Calculated properties

Calculations on the aqueous oxidation of the Si-H bond of Si(OH)-H on an edge of a ten-atom cage cut from silicon and capped with H, as on a (100) face (a cluster model of silicon) by H2O2 with F⁻ (3 further explicit waters, etchant at 1 mol/L, its parts already together, multistep oxidation) with B3LYP-D4/C-PCM (remark: this method missed its lab check) yield a Gibbs free energy increase at 25 °C between the two points that define the ωB97M-V barrier of 84.9 kJ/mol. Calculations on the reaction Si-CH3 + CH3OH → Si-OCH3 + CH4 of one molecule with one Si-CH3 bond in a-SiC:H (42 at.% H, Si40C44H60) (at one 1.89 Å bond picked for a low product, with the attacked Si bonded to 4 C, and the leaving C to 3 H and 1 Si at angles of 104°, 109° and 122° to the bond) with rev-vdW-DF2 on r²SCAN+rVV10 geometries (remark: barely checked against measurements; the glass is a bond-switching model; probably about 0.2 eV too low, to judge by coupled cluster on molecules) yield a reaction barrier measured from the free molecule and the empty glass of 2.31 eV and an E_a (from the molecule's lowest state next to the bond) of 2.46 eV. Calculations on the reaction Cu(acac)2(g) + SiH4(g) → Cu(s) + SiH3OC(CH3)(CHC(CH3)(O))(g) + CH3CHCH2(g) + 1/2 C2H4(g) + CO2(g) (acac: acetylacetonate) with r²SCAN+rVV10//rev-vdW-DF2 (remark: this method missed its lab check, putting depositions too far uphill) yield an E_elec(products) − E_elec(reactants) of -0.45 eV, a Gibbs free energy of reaction at 200 °C and 1 bar partial pressure of each gas of -1.64 eV, a Gibbs free energy of reaction at 300 °C and 1 bar partial pressure of each gas of -1.89 eV and a Gibbs free energy of reaction at 400 °C and 1 bar partial pressure of each gas of -2.13 eV. With HSE06-D3(BJ)//r²SCAN+rVV10, we obtain for the reaction NH3 → NH2* + H* (dissociative adsorption) on monolayer h-BN (1.35 nm² cell) a calculated gap between the highest occupied and lowest unoccupied levels of the unreacted thin slab (surface states included) of 6.08 eV, a vacuum-aligned highest occupied eigenvalue of the initial slab of -7.01 eV, a lowest unoccupied eigenvalue of the slab prior to the step (E_vac = 0) of -0.93 eV, a calculated energy gap of the thin slab including surface states at the reaction's saddle point of 5.41 eV and a calculated electronic gap of the thin slab model with its surface states after reaction and before any product desorbs of 5.11 eV. With DFT-HSE06, we obtain for a Zr_Al-Zr_Al pair in AlN (aluminium nitride) (charge +1, spin 1/2, about Cs symmetry, nucleus: Al with 4 N at 1.88 to 1.89 Å, 5.33 Å from the atom with the most spin) (remark: the isotropic part lacks core polarization) an a_iso(²⁷Al) of 11.5 MHz and a ²⁷Al dipolar hyperfine coupling b (A_∥ = a_iso + 2b) of 0.60 MHz. With RPBE, we obtain for an interstitial F atom at the Ru(0001)/CoSi2(111) coincidence interface with Si termination on the CoSi2 side (one solute atom per 0.86 nm², matched at 7:13 surface cells, rotated by 5.2°, Ru strained by 2% and 2%) (remark: the same calculation in r2SCAN missed its lab check; an idealized interface, with no sites tried inside the Ru; the conductor would break within itself first) a Δ(2γ_int) per solute atom in the Rice-Wang model, solute on the Ru fracture surface (negative = embrittling) of -1.99 eV. With r²SCAN on r²SCAN+rVV10 geometries, we obtain for intact adsorbed HNEtMe on bare Ru(0001) surface (coverage 0.99 per nm²) an adsorbate-modified work function of 3.87 eV. With r²SCAN + harmonic transition-state theory, we obtain for Br_i migration in orthorhombic TiSi2 (titanium disilicide) (space group Cmcm, no. 63) (at rest Br takes a site of Si and pushes that atom out, in the fastest direction, along [001], under 1 bar of Br2, as if the solution stayed dilute and no compound formed) (remark: not checked against measurements; the lowest interstitial has a host atom off its site, which may take a high barrier to reach; the small cell strains the saddle, raising its energy; one hop wasn't confirmed by a DFT saddle, so a barrier may be higher; a lower path may have been missed; reaching this path from the most stable site may cost more) a common logarithm of the permeability coefficient in atoms per metre per second at 100 °C of -103.4, a common logarithm of the permeability coefficient in atoms per metre per second at 400 °C of -49.6 and a common logarithm of the permeability coefficient in atoms per metre per second at 800 °C of -24.5. With harmonic transition-state theory on RPBE//rev-vdW-DF2, we obtain for the elementary step MoF6* + SiH3* → MoF5* + SiH3F* on Si-terminated Mo5Si3(110) (remark: a lower path, on which other bonds change too, may exist; further bonds break past the saddle) a common logarithm of the rate constant of the forward reaction in s⁻¹ per site, at 200 °C and unit coverages of -1.7, a common logarithm of the rate constant of the forward reaction in s⁻¹ per site, at 300 °C and unit coverages of 0.9, a common logarithm of the rate constant of the forward reaction in s⁻¹ per site, at 400 °C and unit coverages of 2.8 and a log10 k_b (s⁻¹ per site, unit coverages) at 300 °C of -3.8. With r²SCAN + harmonic transition-state theory, we obtain for B_i migration in orthorhombic Mo2C (molybdenum hemicarbide) (space group Pbcn, no. 60) (in the fastest direction, along [001], under 1 bar each of B2H6 and H2, as if the solution stayed dilute and no compound formed) (remark: not checked against measurements; one saddle of the network is mostly a move of host atoms, with an assumed prefactor) a common logarithm of the permeability coefficient in atoms per metre per second at 100 °C of -10.5. Calculations on an O atom (bonded to 3 In and 1 Ga; to 2 In and 1 Ga without the defect; 3.58 Å from the defect) at an O vacancy with one H 3.4 Å away (charge -1; as H on metal; the missing O was bonded to 3 In and 1 Ga; the metals nearest to the vacant site are In at 1.5 Å, In at 2.0 Å, Ga at 2.2 Å, In at 3.3 Å and Ga at 3.6 Å) in amorphous indium gallium oxide with an atomic In:Ga ratio of 1:1 with DFT-r2SCAN (remark: not checked against measurements; a learned potential made the glass; metals trap two of the electrons, and in HSE06 such forms are almost never as stable as charge +1; without the cell's charged background, about 0.2 eV higher per unit of positive charge; with the core hole its sign may differ) yield an O 1s BE shift (initial state only) vs. mean O BE of the defect-free film of 0.24 eV and an initial-state O 1s core-level shift (CLS) from the same atom's binding energy in the pristine structure of 0.03 eV. With DD-PBE0 on HSE06 geometries, we obtain for Co_Ge in Ge (germanium) (at the measured lattice, charge -1, spin 1, about C3v symmetry, nucleus: Co with 4 Ge at 2.36 to 2.39 Å, part of the defect and with the most spin) (remark: transition-metal guests' couplings missed their lab check; a mean over unlike nuclei or directions; sensitive to the k-mesh; the orbital term is left out, and may be large) an isotropic HFC a_iso for cobalt-59 of -50.8 MHz and an axial part (A_∥ − A_iso)/2 of the ⁵⁹Co hyperfine coupling of -26.7 MHz. With HSE06 on r²SCAN geometries, we obtain for a Ga atom (with a share of the trapped electrons; neighbours O at 1.88, 1.89 and 2.01 Å; nearest metal Zn at 2.39 Å; 3.34 Å from the defect) at interstitial H (charge -1; as a hydroxyl; nearest metals Ga at 2.5 Å, Zn at 2.6 Å, Ga at 2.7 Å, Zn at 2.7 Å and Zn at 2.9 Å) in amorphous Ga-Zn oxide (Ga:Zn = 2:1) (remark: such values missed their lab check; a learned potential made the glass; metals trap two of the electrons; includes a lasting rearrangement of the glass) a NQCC C_Q for Ga-71 of -32.2 MHz and an asymmetry η_Q of the quadrupole coupling tensor of 0.50. With r²SCAN+rVV10, we obtain for the band of the Si-O stretch of OH bonded to Si (the lower in wavenumber of 2 such; 2 modes per cell) at the reacting site after the step O-SiMe3* + Sn(NMe2)4 → O-Sn(NMe2)3* + SiMe3(NMe2) (earlier: SiMe3(NMe2) binds at O-H and loses NMe2 as HNMe2) on α-cristobalite SiO2(101) with 4.9 single silanols per nm² (1.6 nm² cell) (remark: the product may have lower forms) a mean length of the bonds involved in the stretch of 1.629 Å, a Cartesian interatomic force constant along the bond of 26.3 eV/Å² and a relative weight of the specified vibration in the band of 70 %. With DFT-HSE06, we obtain for Al on Y's site next to Al on Y's site in cubic Y2O3 (space group Ia-3) (charge -1, spin 1/2, on the Y site with 6 O at a mean 2.28 Å and the Y site with 6 O at a mean 2.28 Å, about C1 symmetry, nucleus: Y with 6 O at 2.27 to 2.35 Å, 3.8 Å from the atom with the most spin) (remark: hardly checked against measurements for such a metal; the orbital term is left out, and may be large; the isotropic part lacks core polarization) a ⁸⁹Y isotropic hyperfine coupling constant of -21.4 MHz and an anisotropic ⁸⁹Y hyperfine parameter b (A∥ = a + 2b) of -1.11 MHz. Calculations on Mn_Ni in cubic Ni3Si (trinickel silicide) (space group Pm-3m, no. 221) with optB86b-vdW on r²SCAN geometries (remark: not checked against measurements) yield a solution energy of Mn relative to bulk Mn and bulk Ni of 0.44 eV. With r²SCAN+rVV10, we obtain for a B atom (in BCl2; bonded to 2 Cl, and to 2 Pt of the surface) of the adsorbed product of the step BCl3 → BCl2* + Cl* on bare Pt(111) surface (coverage 0.94 per nm²) (remark: the program warned about the relaxation's electronic state; the product may have lower forms) a minimum B–Cl bond length of 1.78 Å, a largest bonded B–Cl distance of 1.88 Å, a bond length between adsorbate B and surface Pt of 2.10 Å and a perpendicular height above the outermost heavy atom of the adsorbate-free substrate of 1.8 Å. Calculations on a C atom (bonded to 3 H and C; one of 2 alike) of intact adsorbed iPrOH on amorphous Al2O3 surface at a coverage of 7.2 F atoms per nm² (coverage 0.90 per nm²) with PBEsol ΔSCF on r²SCAN+rVV10 geometries (remark: not checked against measurements; one small patch, and a learned potential made the glass; the surface is metastable, as it has a lower form) yield a C 1s XPS binding-energy shift relative to C bonded to 3 H and C in gaseous propan-2-ol, mean over 2 such atoms of 0.79 eV. Calculations on the reaction Si-C + CH3OH → Si-OCH3 + H-C of one molecule with one Si-C bond in Si32C16O48H32 supercell representing OSG (SiCOH) with one CH2 bridge per three oxygen bridges (at one 1.88 Å bond picked as typical, with the attacked Si bonded to 2 O and 2 C, and the leaving C to 2 H and 2 Si at angles of 107°, 108° and 118° to the bond, with the molecule beside it, before it reacts) with r²SCAN+rVV10 (remark: the glass is a bond-switching model) yield a leaving-group distance d(Si–C_lg) at the attacked Si of 1.88 Å, a Si···O separation of the attacked centre and the guest molecule's O of 4.10 Å, an internuclear distance r from the transferred H to the O of the attacking molecule of 0.97 Å and a d(C_leaving–H_transferred) of 4.66 Å. With ωB97M-V//ωB97X-D3(BJ), we obtain for the reactant complex of the gas-phase ligand exchange Al(CH3)2Cl + Si(CH3)3(N(CH3)2) → Al(N(CH3)2)(CH3)2 + SiCl(CH3)3 (singlet) (remark: not checked against measurements) a ΔH(298 K) relative to separated reactants of -121.5 kJ/mol. With RPBE, we obtain for Pt on Fe's site in bcc Fe (space group Im-3m) (remark: this method missed its lab check) a formation energy change ΔE_form for a -1.5% hydrostatic change in cell volume of 158 meV, a formation energy change ΔE_form for a +1.5% hydrostatic change in cell volume of -152 meV, an E_f(ε) − E_f(0) for biaxial strain ε = -2% in the (110) plane of 258 meV, an E_f(ε) − E_f(0) for biaxial strain ε = +2% in the (110) plane of -210 meV, a ΔE^f (σ ∥ [100], ε = -1%) of 32 meV and a ΔE^f (σ ∥ [100], ε = +1%) of -31 meV. Calculations on a Nb atom (in Cl2Nb; bonded to 2 Cl, and to 4 Mo of the surface) of reacted NbCl5 (split into Cl2Nb (on Mo) and 3 × Cl (on Mo)) on bare Mo(110) surface (coverage 0.89 per nm²) with RPBE ΔSCF on r²SCAN+rVV10 geometries (remark: its lab check passed, but had no case like this; its calibration, in a metal, may not carry over; other products may be lower; less sure for a transition metal in a compound) yield a Nb 3d5/2 core-level binding energy relative to E_F (calibrated against one experimental peak) of 203.28 eV. With PBEsol + Landauer transport, we obtain for F at the Σ9 symmetric tilt GB in fcc Ir with boundary plane (114) and tilt axis [1-10] (substituting for Ir, 0.8 solute atoms per nm²) (remark: the same calculation in r2SCAN missed its lab check on pure metals' clean boundaries; a lower structure may exist; may not be converged) a ΔRA relative to the clean boundary of 0.005 fΩ m², an area-specific resistance of 0.548 fΩ m², a mean electron reflection probability of 53.0 % and an area-normalized Landauer conductance of 0.9679 ×10¹⁵ S/m². Calculations on SiH3Cl on Ni/Si-terminated NiSi(111) with 1.7 preadsorbed CH2CHCH2 per nm² (1.16 nm² cell) with r²SCAN+rVV10//rev-vdW-DF2 (remark: the same calculation in rev-vdW-DF2 missed its lab check on clean surfaces; it binds differently on the clean surface) yield a ΔΔE_ads vs. clean surface (positive = weaker binding) of -0.26 eV. Calculations on the etch step CH3Cl(g) → CH3 (on 1 O) + Cl (on 1 Ti), with the surface's Ti-O parted (CH3Cl breaking its C-Cl bond) on adsorbate-free anatase TiO2(001) (1.28 nm² cell) with transition-state theory on rev-vdW-DF2//r²SCAN+rVV10 (remark: not checked against measurements; the surface is metastable, as it has a lower form) yield a log10(rate/s⁻¹) per free site, from the gas at 1 Torr and 25 °C of -5.0, a log10(rate/s⁻¹) per free site, from the gas at 1 Torr and 250 °C of -2.2, a log10(rate/s⁻¹) per free site, from the gas at 1 Torr and 600 °C of -0.4, a log10(k/s⁻¹) from the adsorbed state at 25 °C of -2.0, a log10(k/s⁻¹) from the adsorbed state at 250 °C of 4.0 and a log10(k/s⁻¹) from the adsorbed state at 600 °C of 7.3. With HISS, we obtain for an unsaturated bond on a Ga atom bonded to three N atoms, close to the interface of Al2SiO5 on GaN(0001) (0.9 Å into the GaN from interface 1, the Ga face, (0001), of GaN against Al2SiO5, total charge 0, reaction: among the atoms of Ga• + H2, a step that breaks H-H and forms Ga-H) (remark: one path at one site in one model; the end was held apart, and is no minimum; not checked against measurements) an energy of reaction (final minus initial state) of 0.45 eV. Calculations on an O atom (bonded to 4 Zn; 3.26 Å from the defect) at an O vacancy holding two H (charge 0; as two H on metals; the missing O was bonded to 4 Zn; nearest metals Zn at 2.0 Å, Zn at 2.1 Å, Zn at 2.4 Å, Zn at 2.8 Å and Zn at 2.9 Å) in amorphous Ga-Zn oxide (Ga:Zn = 1:5) with DFT-r2SCAN (remark: such values missed their lab check; a learned potential made the glass; includes a lasting rearrangement of the glass) yield a nuclear quadrupole coupling constant C_Q of ¹⁷O of 2.00 MHz and an asymmetry η_Q of the quadrupole coupling tensor of 0.55. Calculations on the ligand transfer O* + BF3 → O-BF2* + F*, which hands F to a top Hf atom (originally bonded to 5 O) on clean amorphous HfO2 surface (1.19 nm² cell) with rev-vdW-DF2//r²SCAN+rVV10 (remark: not checked against measurements; a ligand has nearly transferred in the adsorbed state; one patch of a glass that a learned potential made) yield a pre-reaction adsorption energy, negative for a bound state of -2.05 eV. With G0W0@ωB97X-D3(BJ)//ωB97X-D3(BJ), we obtain for gaseous ReO2Cl (name: chlorodioxorhenium) (remark: not checked against measurements) an ionisation energy of occupied level 7, counted from the highest, degenerate levels grouped of 15.3 eV, an ionisation energy of occupied level 8, counted from the highest, degenerate levels grouped of 15.8 eV, an ionisation energy of occupied level 9, counted from the highest, degenerate levels grouped of 16.1 eV, an ionisation energy of occupied level 10, counted from the highest, degenerate levels grouped of 26.2 eV, an ionisation energy of occupied level 11, counted from the highest, degenerate levels grouped of 29.4 eV and an ionisation energy of occupied level 12, counted from the highest, degenerate levels grouped of 30.1 eV. Calculations on a Be_Ga-S_As pair in CuAu-I ordered In0.5Ga0.5As (space group P-4m2, no. 115) (In and Ga in alternate (001) planes (the real alloy is mostly random), charge 0, Cs symmetry, local vibrational mode: the 2nd highest of 3) with RPBE at r²SCAN's lattice yield a harmonic vibrational frequency (64-site supercell, single k-point) of 459 cm^-1. Calculations on the band of the Ge-H stretch of GeH bonded to Ge and two Si (one mode per cell) at the reacting site after the step SiH3CH3(g) → SiH2CH3* + H* (at the two atoms of one dimer (bare Ge and bare Ge)) on Si(001)-(2×1) slab with the remaining surface sites passivated by hydrogen (2.4 nm² cell) with DFT-PBEsol (remark: not checked against measurements; the product may have lower forms) yield an IR intensity per cell with the field normal to the surface of 18 km/mol. Calculations on SiH3SiH2* decomposition to SiH3* and SiH2* over the Si-terminated (210) facet of HfSi (lattice parameters ordered b < c < a) with rev-vdW-DF2 yield a d_TS(Si–Si) of the breaking bond of 3.49 Å, a modulus of the imaginary harmonic frequency of the transition structure on a rigid slab of 131 cm^-1, a Bader charge on the adsorbate in the transition state (net) of -0.63 e and a ZPE(TS) − ZPE(reactant state) of -0.03 eV.